Simulation summary

Within HSE06, monoclinic Sr3LuHfO5N in No. 9 is found to have a theoretical band gap of 3.9 eV.